Calculated properties

Crystal, Space group, Case, Theory, Remark, Result
RuPd3SiGe3, No. 6, -, HSE06, doubtful: it includes the strain energy of another functional's geometry, RuPd3Ge4–RuPd3Si4 mixing energy (Pm endmembers as reference) 11.61 meV per atom
Ga6Te5Se, -, "germanium on the gallium site (Ge_Ga) (site 2 of 6) in a sheet, sublattice concentration 1/18", r2SCAN, doubtful, energy of substitution 1.48 eV
Sc2SeS, No. 160, -, LDA, -, N(E) within ~0.2 eV of EF 0.236 states/eV per atom; average vF 2.618 10⁵ m/s
WAlO4, No. 12, "hafnium on the tungsten site (Hf_W), sublattice concentration 1/8", rev-vdW-DF2, doubtful: it includes the strain energy of another functional's geometry, energy of substitution -3.62 eV
magnesium indium selenide, No. 227, "antimony on the selenium site (Sb_Se), x_Sb = 12.5%", PBEsol, -, lattice constant a 11.40 Å; mean dopant-site bond length (CN = 4) 2.844 Å; relative change in volume per atom 2.899 %
Sc5Si3 (101), No. 140, 11.9-Å-thick slab, optPBE-vdW, -, work function Φ 3.60 eV
double perovskite Sr2YSbO6 (010), -, 5.9-Å-thick slab, SG4, doubtful: it includes the strain energy of another functional's geometry, surface energy γ 1.19 J m⁻²
AgCu2VSe4, P-42m, "neutral Ag-on-Cu antisite, 32-atom cell", r2SCAN, -, computed largest energy gap near the Fermi level 0.837 eV; computed ε(lowest unoccupied) − ε(highest occupied) 0.837 eV